First-principles data

Fe3AlInSi3 (P-1) | MS2 (remark: doubtful: it includes the strain energy of another functional's geometry) | Fe3Al2Si3–Fe3In2Si3 mixing energy (P-1 endmembers as reference) -16.65 meV per atom
As1 Ga3 P1 Sb1 (Cm, no. 8) | PBEsol | heat of formation -0.22 eV per atom
K1 S2 Tb1 (R-3m, no. 166), point defect Ce(Tb), sublattice concentration 1/7 | PBEsol (remark: doubtful) | total spin moment ms of the cell 35 μB | largest on-site spin moment 5.825 μB
Fe3Ge (Pm-3m), Cr substituting for Fe, 1 in 24 | PBEsol | density of electronic states g(E) within roughly 0.4 eV on either side of the Fermi level 0.881 states/eV per atom | spin polarization around the Fermi energy -40.87 % | total spin moment ms of the cell 50.72 μB | largest on-site spin moment 2.251 μB
Hf2ZrRhAu2Al3 (Amm2), (010) surface, 5.8 Å film | PBEsol | density of electronic states g(E) within roughly 0.2 eV on either side of the Fermi level 0.835 states/eV per atom
HfZr2S6 (R-3) | rVV10 | volume 22.9 Å³/atom
Nb1 Pt1 (Pmma, no. 51) | HSE06 | density of electronic states g(E) within roughly 0.2 eV on either side of the Fermi level 0.647 states/eV per atom | average Fermi velocity 5.289 10⁵ m/s
Ag3 Ba4 Pd1 (Pmm2, no. 25), point defect In(Pd), sublattice concentration 1/4 | HSE06 | substitutional energy 0.52 eV